Computed values

At the MACE-MPA-0 (machine-learned potential) level, W2Ta2GeSi7 (Pm) shows a bulk modulus of 232 GPa.
At the DFT (PBE) level, ordered In0.375Ga0.375Al0.25N (Cm) (+3% biaxial strain parallel to (100), zero out-of-plane strain) shows a hole mass (harmonic mean over directions) of 0.305 m_e, an energy relative to the unstrained cell of 24.74 meV/atom and a mean in-plane stress, positive in tension of 9.493 GPa.
At the DFT (PBE) level, PtCoHf2Si4 (Pm) shows a density of states within about 0.2 eV of the Fermi level of 0.403 states/eV per atom.
Experimentally, Si3N4 (amorphous) has an electron mass of 0.5 m_e (film, approximate value). At the DFT (PBEsol) level, willemite-II silicon nitride (-1.5% uniaxial strain parallel to [111]) (remark: doubtful: the k-points may have missed a band edge, or a crossing of bands) shows a mean electron effective mass of 0.58 electron masses.
At the DFT-LDA level, Si3Ge2Sn (P3m1) (under uniaxial strain of +2.25% in the [1-100] direction, other dimensions fixed) shows an energy relative to the unstrained cell of 4.377 meV/atom and a uniaxial stress, positive in tension of 3.001 GPa.
According to DFT (PBEsol), Cr4TiC5 (R-3m) has a volume of 8.6 Å³ per atom.
In experiments on unstrained AlN (adamantine, P63mc), the band gap is 6.2 eV (300 K). At the GW (G₀W₀@PBE) level, aluminum nitride (under uniaxial strain of +1% in the [1-100] direction, other dimensions fixed) shows a calculated smallest direct gap of 5.521 eV.
According to PET-MAD-S 1.6 (machine-learned potential), an ultrathin sheet of ordered Cd0.5Zn0.5Cl2 (strained +1% along both in-plane axes) has an energy relative to the unstrained cell of 1.233 meV/atom and a mean in-plane stress, positive in tension of 0.489 N/m.
At the DFT (PBEsol) level, ordered Zr0.5Ti0.5Ir2 (F-43m) (under an applied pressure of 5 GPa) shows a volume of 15.8 Å³ per atom.
At the PET-OMat-S (machine-learned potential) level, lutetium monotelluride (P6_3/mmc) shows a formation energy of -1.15 eV per atom.
At the DFT-LDA level, an ultrathin sheet of cuprous bromide (lattice parameters set to CuI values) shows a mean electron effective mass of 0.40 electron masses.
At the DFT (PBE) level, PtCd2 (Fm-3m) shows a formation energy of -0.23 eV per atom.
When unstrained KNbO3 (Amm2) is measured, the static permittivity is 700 (293 K, approximate value). According to DFT (PBE), tetragonal perovskite potassium niobium oxide (-2.4% biaxial strain parallel to (001), zero out-of-plane strain) has a static dielectric constant of 83.8.
According to MACE-MPA-0 (machine-learned potential), CoFeB2 (Pmn2_1) (biaxially strained by -1.5% in the (010) plane) has an energy relative to the unstrained cell of 5.313 meV/atom and a mean in-plane stress, positive in tension of -7.529 GPa.
According to GFN1-xTB (tight binding), Ga4AlAs5 (Imm2) has a volume of 23.5 Å³ per atom.
According to GFN1-xTB (tight binding), an ultrathin sheet of tungsten diselenide (remark: without LO-TO splitting) has a highest zone-center phonon frequency of 310 cm⁻¹.